Simulation summary

layered hexagonal (held flat) AlN with Ca on 8.33% of the cation sites and Zr on 8.33% of the cation sites, clamped to the wurtzite phase's (0001) plane at +2% biaxial strain, one quasi-random Al40Ca4Zr4N48 cell; DFT (PBEsol) (remark: not checked against measurements); total energy relative to the wurtzite-structure film: 197.5 meV per formula unit